unpassivated silicon (100) in the p(2×2) tilted-dimer structure, B atom (bonded to 3 C, and to Si of the surface) of intact adsorbed BMe3, coverage 0.85 per nm²
functional: r2SCAN ΔSCF on r2SCAN+rVV10 geometries
remark: not checked against measurements; at best metastable, as a reacted form is lower
core-level B 1s binding-energy shift (relative to B bonded to 3 C in gaseous BMe3): -3.86 eV
initial-state part of the B 1s shift (relative to B bonded to 3 C in gaseous BMe3): -0.64 eV
final-state (screening) part of the B 1s shift (relative to B bonded to 3 C in gaseous BMe3): -3.22 eV

h-BN [P6$_3$/mmc, #194], C replacing N, at the measured lattice, charge -1, atom: B with 1 C at 1.46 Å and 2 N at 1.47 Å, 1.5 Å from the defect
functional: HSE06 ΔSCF on r2SCAN geometries
remark: such values missed their lab check, which had only other elements
change in boron 1s binding energy from its perfect-crystal value: -2.93 eV

β-Si3N4(0001) with 6.0 NH2 and 6.0 NH per nm², B atom (bonded to 3 Cl, and to N of the surface) of intact adsorbed BCl3, coverage 0.67 per nm²
functional: r2SCAN ΔSCF on r2SCAN+rVV10 geometries
remark: not checked against measurements
B 1s binding energy shift relative to B bonded to 3 Cl in gas-phase BCl$_3$: -3.41 eV
initial-state term of ΔE$_B$(B 1s) relative to B attached to 3 Cl in BCl$_3$ gas: -2.10 eV
B 1s BE shift due to final-state effects, referenced to B with 3 bonded Cl neighbors in BCl$_3$ vapor: -1.31 eV